Compound, Case, Method, Remark, "log10 of the reactive sticking coefficient at 300 °C, neglecting site blocking by the layer"
reaction AlH3(N(CH3)3)* → AlH2(N(CH3)3)* + H* on Al/Sc-terminated Al3Sc(111) precovered with 2.5 Me-amd per nm², "2.03 nm² cell, Me-amd: N,N'-dimethylacetamidinate", harmonic transition-state theory on r2SCAN+rVV10//rev-vdW-DF2, "the same calculation in rev-vdW-DF2 missed its lab check on clean surfaces' barriers; the layer rearranges into a higher form than its reference, and a lower one may exist; may be too fast, as any rise to the separated fragments isn't counted", 0.0